Calculated properties

Within HSE06@PBE, GaPSe<sub>4</sub>(100) in I-4, no. 82 (12.0 Å thin film) is found to have a theoretical energy band gap of 2.21 eV.
Within HSE06@PBE, GaInSSe in P3m1, no. 156 is found to have a theoretical energy band gap of 1.22 eV.
An isolated sheet of alpha-magnesium chloride (thickness of 4 layers) was studied in LDA (VWN), where its theoretical energy band gap equals 5.33 eV. When bulk MgCl2 (R-3m) is measured, the band gap is 9.2 eV.
Within hybrid DFT (HSE06), an isolated sheet of GaAl<sub>2</sub>In<sub>3</sub>S<sub>6</sub> is found to have a theoretical energy band gap of 2.95 eV.
Within HSE06@PBE, CaBa<sub>2</sub>B<sub>2</sub>O<sub>6</sub> in C2/m, no. 12 is found to have a theoretical energy band gap of 6.01 eV.
A sheet of Li4OI2 in I4/mmm (1 layer) was studied in HSE06@PBE, where its theoretical energy band gap equals 5.44 eV.
Within HSE06+D3(BJ)-ATM, Zn<sub>2</sub>SSe(11-20) in P3m1, no. 156 (5.9 Å thin film) is found to have a theoretical energy band gap of 3.40 eV.
AgCu<sub>3</sub>I<sub>4</sub> in P-43m, no. 215 was studied in PBEsol0 (remark: doubtful: the pseudopotential, basis or grid may have caused an error), where its theoretical energy band gap equals 2.62 eV.
chalcopyrite copper gallium diselenide was studied in HSEsol, where its theoretical energy band gap equals 1.03 eV. Measurements on it find a band gap of 1.67 eV (chalcopyrite, direct).
The (100) surface of NbTiO4 in I-4m2 (3.9 Å film) was studied in HSE03, where its theoretical energy band gap equals 0.00 eV.
Within DFT (PBEsol), the (001) surface of NbW2Si6 in Fmmm (6.8 Å film) is found to have a theoretical energy band gap of 0.00 eV.
Within DFT-LDA, an isolated sheet of HfSSe in P3m1, no. 156 (1 monolayer) is found to have a theoretical energy band gap of 0.65 eV.